diamond cubic Si [Fd-3m], Te on Si's site next to Te on Si's site, in its lowest form at each charge by DD-r2SCAN → lowest eigenvalue of the elastic dipole tensor in charge state 0 (positive for lattice expansion) 14.1 eV, median of the three elastic dipole tensor eigenvalues for the defect with charge 0 (positive when the crystal tends to expand) 14.1 eV, highest principal component of the elastic dipole tensor, P$_{max}$ (charge state 0, positive for expansion of the host) 14.4 eV
alpha-Al2O3 [R-3c], Hf on Al's site next to Si on Al's site, in its lowest form at each charge by HSE06 (remark: the pair may not be bound; not checked against measurements) → minimum principal component of the elastic dipole tensor, charge state +2, Fermi level at the valence band maximum (positive for expansion) 7.6 eV, intermediate principal value of the elastic dipole tensor (positive = expansive) for charge state +2, Fermi level at the VBM 10.4 eV, P$_{max}$(q = +2, E$_{F}$ = E$_{VBM}$), largest eigenvalue of the elastic dipole tensor (positive = expansion) 22.9 eV
m-zirconium oxide, defect pair of an interstitial H atom and a Nb substitutional on Zr, lowest formation energy configuration for each q by r2SCAN (remark: not checked against measurements) → lowest eigenvalue of the elastic dipole tensor in charge state 0 (positive for lattice expansion) -4.8 eV, median of the three elastic dipole tensor eigenvalues for the defect with charge 0 (positive when the crystal tends to expand) -1.9 eV, highest principal component of the elastic dipole tensor, P$_{max}$ (charge state 0, positive for expansion of the host) -0.7 eV
baddeleyite-type hafnium dioxide, defect pair of a Si substitutional on Hf and a Si substitutional on Hf, lowest formation energy configuration for each q by HSE06 (remark: the supercell may bias an open shell's anisotropy; not checked against measurements) → minimum principal component of the elastic dipole tensor, charge state +1, Fermi level at the valence band maximum (positive for expansion) -14.9 eV, intermediate principal value of the elastic dipole tensor (positive = expansive) for charge state +1, Fermi level at the VBM -3.1 eV, P$_{max}$(q = +1, E$_{F}$ = E$_{VBM}$), largest eigenvalue of the elastic dipole tensor (positive = expansion) 4.2 eV
aluminum nitride, defect pair of a vacant N site and a S substitutional on N, lowest formation energy configuration for each q by r2SCAN (remark: not checked against measurements) → minimum principal component of the elastic dipole tensor, charge state +1, Fermi level at the valence band maximum (positive for expansion) 8.9 eV, intermediate principal value of the elastic dipole tensor (positive = expansive) for charge state +1, Fermi level at the VBM 14.4 eV, P$_{max}$(q = +1, E$_{F}$ = E$_{VBM}$), largest eigenvalue of the elastic dipole tensor (positive = expansion) 23.3 eV
4H-silicon carbide, defect pair of an interstitial H atom and a Mg substitutional on Si, lowest formation energy configuration for each q by DD-r2SCAN (remark: not checked against measurements) → minimum principal component of the elastic dipole tensor, charge state +1, Fermi level at the valence band maximum (positive for expansion) 8.4 eV, intermediate principal value of the elastic dipole tensor (positive = expansive) for charge state +1, Fermi level at the VBM 15.3 eV, P$_{max}$(q = +1, E$_{F}$ = E$_{VBM}$), largest eigenvalue of the elastic dipole tensor (positive = expansion) 16.3 eV